Simulation summary

Compound	Case	Theory	Remark	Vacancy exchange barrier with a neighboring Ni vacancy [eV]
Ga on Ni's site in amorphous Ni55W45	mean over sites	PBEsol on r²SCAN geometries	not checked against measurements; a learned potential made the glass; some hops end in hardly any well; only 2 sites gave a value; sites were chosen for an easy hop of the host's atom	0.88